First-principles data

We ran r²SCAN on trigonal BaMgAu2Ga2 (space group P-3m1) and found that its reflectivity at 450 nm is 47 %, its reflectivity at 550 nm is 49 %, its reflectivity at 633 nm is 54 % and its reflectivity at 650 nm is 56 %. We ran r²SCAN on monoclinic La3RhAuO (space group P21/m) and found that its reflectivity at 450 nm is 42 %, its reflectivity at 550 nm is 38 %, its reflectivity at 633 nm is 45 % and its reflectivity at 650 nm is 46 %. When tetragonal ScZr3In4 (space group P4/mmm) is calculated with r²SCAN, the reflectivity at 450 nm is 47 %, the reflectivity at 550 nm is 46 %, the reflectivity at 633 nm is 47 % and the reflectivity at 650 nm is 48 %. We ran r²SCAN on monoclinic Sr3Ir2In3 (space group C2/m) and found that its reflectivity at 450 nm is 44 %, its reflectivity at 550 nm is 47 %, its reflectivity at 633 nm is 53 % and its reflectivity at 650 nm is 54 %. We ran r²SCAN on tetragonal Ca2GeN2 (space group P42/mbc) and found that its reflectivity at 450 nm is 23 %, its reflectivity at 550 nm is 20 %, its reflectivity at 633 nm is 19 % and its reflectivity at 650 nm is 19 %. We ran r²SCAN on tetragonal La3Pt2Si2N3 (space group I4/mmm) and found that its reflectivity at 450 nm is 30 %, its reflectivity at 550 nm is 31 %, its reflectivity at 633 nm is 27 % and its reflectivity at 650 nm is 26 %. When monoclinic CuGeSe3 (space group C2/m) is calculated with r2SCAN+rVV10, the reflectivity at 450 nm is 32 %, the reflectivity at 550 nm is 31 %, the reflectivity at 633 nm is 36 % and the reflectivity at 650 nm is 37 %. We ran r²SCAN on tetragonal Mg2IrBi (space group P4/mmm) and found that its reflectivity at 450 nm is 59 %, its reflectivity at 550 nm is 62 %, its reflectivity at 633 nm is 66 % and its reflectivity at 650 nm is 66 %. When rhombohedral CaC6 is calculated with r²SCAN, the reflectivity at 450 nm is 60 %, the reflectivity at 550 nm is 64 %, the reflectivity at 633 nm is 72 % and the reflectivity at 650 nm is 73 %. When ScPt4Zn3 (space group I4/mmm) is calculated with r²SCAN, the reflectivity at 450 nm is 55 %, the reflectivity at 550 nm is 57 %, the reflectivity at 633 nm is 57 % and the reflectivity at 650 nm is 58 %. When cubic Mg17In12 (space group I-43m) is calculated with r²SCAN, the reflectivity at 450 nm is 86 %, the reflectivity at 550 nm is 85 %, the reflectivity at 633 nm is 84 % and the reflectivity at 650 nm is 84 %. We ran r²SCAN on cubic IrPdAl2 (space group Fm-3m) and found that its reflectivity at 450 nm is 34 %, its reflectivity at 550 nm is 49 %, its reflectivity at 633 nm is 64 % and its reflectivity at 650 nm is 66 %. We ran r²SCAN on tetragonal VW2Mo5 (space group I4/mmm) and found that its reflectivity at 450 nm is 56 %, its reflectivity at 550 nm is 57 %, its reflectivity at 633 nm is 60 % and its reflectivity at 650 nm is 61 %. When monoclinic Li3CuP3 (space group C2/m) is calculated with r²SCAN, the reflectivity at 450 nm is 27 %, the reflectivity at 550 nm is 27 %, the reflectivity at 633 nm is 25 % and the reflectivity at 650 nm is 24 %. We ran r²SCAN on tetragonal Ta2FeCoRh2Zn2 (space group P-4m2) and found that its reflectivity at 450 nm is 50 %, its reflectivity at 550 nm is 51 %, its reflectivity at 633 nm is 51 % and its reflectivity at 650 nm is 50 %. We ran r²SCAN on rhombohedral SrCa2Ga2Al2 (space group R-3m) and found that its reflectivity at 450 nm is 56 %, its reflectivity at 550 nm is 63 %, its reflectivity at 633 nm is 61 % and its reflectivity at 650 nm is 59 %. We ran r²SCAN on orthorhombic Ba2Zn5In (space group Cmcm) and found that its reflectivity at 450 nm is 47 %, its reflectivity at 550 nm is 54 %, its reflectivity at 633 nm is 63 % and its reflectivity at 650 nm is 65 %. We ran r²SCAN on LaPdSnGe (space group Cmcm) and found that its reflectivity at 450 nm is 47 %, its reflectivity at 550 nm is 49 %, its reflectivity at 633 nm is 47 % and its reflectivity at 650 nm is 48 %. When CuSb2S4 (space group Fd-3m) is calculated with r²SCAN, the reflectivity at 450 nm is 47 %, the reflectivity at 550 nm is 42 %, the reflectivity at 633 nm is 37 % and the reflectivity at 650 nm is 36 %. When Ni5Ga3Sn2 (space group Cmcm) is calculated with r²SCAN, the reflectivity at 450 nm is 43 %, the reflectivity at 550 nm is 45 %, the reflectivity at 633 nm is 47 % and the reflectivity at 650 nm is 48 %. We ran r²SCAN on cubic CuIr2Te4 (space group Fd-3m) and found that its reflectivity at 450 nm is 47 %, its reflectivity at 550 nm is 42 %, its reflectivity at 633 nm is 42 % and its reflectivity at 650 nm is 42 %. When orthorhombic LaCuSn2 (space group Cmcm) is calculated with r²SCAN, the reflectivity at 450 nm is 50 %, the reflectivity at 550 nm is 53 %, the reflectivity at 633 nm is 56 % and the reflectivity at 650 nm is 57 %. When Ca3Pd8Sb (space group R3m) is calculated with r²SCAN, the reflectivity at 450 nm is 49 %, the reflectivity at 550 nm is 51 %, the reflectivity at 633 nm is 58 % and the reflectivity at 650 nm is 59 %. We ran r²SCAN on ErNi2B2 (space group C2/c) and found that its reflectivity at 450 nm is 45 %, its reflectivity at 550 nm is 52 %, its reflectivity at 633 nm is 52 % and its reflectivity at 650 nm is 54 %. When ZnMn4S8 (space group F-43m) is calculated with r²SCAN, the reflectivity at 450 nm is 35 %, the reflectivity at 550 nm is 32 %, the reflectivity at 633 nm is 32 % and the reflectivity at 650 nm is 32 %. We ran r2SCAN+rVV10 on monoclinic Y4Sb2AsTe (space group P2/m) and found that its reflectivity at 450 nm is 35 %, its reflectivity at 550 nm is 35 %, its reflectivity at 633 nm is 34 % and its reflectivity at 650 nm is 33 %. When BaY4Au5 (space group P4/mmm) is calculated with r²SCAN, the reflectivity at 450 nm is 33 %, the reflectivity at 550 nm is 37 %, the reflectivity at 633 nm is 50 % and the reflectivity at 650 nm is 53 %. When Sc7Ir2Se2 (space group Imm2) is calculated with r²SCAN, the reflectivity at 450 nm is 34 %, the reflectivity at 550 nm is 38 %, the reflectivity at 633 nm is 45 % and the reflectivity at 650 nm is 46 %. We ran r²SCAN on CsCl-type ZrOs and found that its reflectivity at 450 nm is 56 %, its reflectivity at 550 nm is 56 %, its reflectivity at 633 nm is 52 % and its reflectivity at 650 nm is 51 %. When rhombohedral MgZrZn17 (space group R3m) is calculated with r²SCAN, the reflectivity at 450 nm is 69 %, the reflectivity at 550 nm is 66 %, the reflectivity at 633 nm is 63 % and the reflectivity at 650 nm is 63 %. When tetragonal VRh4Zn2In (space group P4/mmm) is calculated with r²SCAN, the reflectivity at 450 nm is 63 %, the reflectivity at 550 nm is 59 %, the reflectivity at 633 nm is 58 % and the reflectivity at 650 nm is 58 %. When ScZnInSn (space group Pmmm) is calculated with r²SCAN, the reflectivity at 450 nm is 59 %, the reflectivity at 550 nm is 67 %, the reflectivity at 633 nm is 69 % and the reflectivity at 650 nm is 69 %.